Calculated properties

Q: What does HSE06 give for an O vacancy holding one H in amorphous In-Si oxide (In:Si = 5:1) (mean over sites) (remark: a learned potential made the glass; not checked against measurements; the RPA puts such levels lower in energy; some of its traps are shallow in r2SCAN, and may ionise in a larger cell; leaves out sites that trap nothing; at some sites another trap is over 1 eV lower)?
A: The transition level below conduction band (+1/-1) is -0.97 eV and the transition level below conduction band (+1/-1, after any downhill hop at each charge) is -1.15 eV.

Task: estimate the HSE06 result for O interstitial defect in amorphous InGaZnO₄, cooling rate = 270 K/ps (at a site where it rests at charge 0 as a peroxide ion, with O bonded to Zn at 2.01 Å, Zn at 2.05 Å, In at 2.34 Å, and O bonded to Zn at 2.06 Å, Ga at 2.14 Å) (remark: a learned potential made the glass; not checked against measurements, and a related check on crystals missed; a single hole may be bound too weakly; one site in one model; includes a lasting rearrangement of the glass; a lower form of another sort isn't counted).
Answer: transition level below conduction band (0/-1) 0.52 eV and transition level above valence band (0/-1) 1.87 eV